We ran HSE on BaCa2Zn11 (Immm) and found that its density of states within about 0.4 eV of the Fermi level is 0.300 states/eV per atom.

We ran SevenNet-0 (machine-learned potential) on MgLiCuSnSTe3 (P1) and found that its volume is 29.0 Å³ per atom.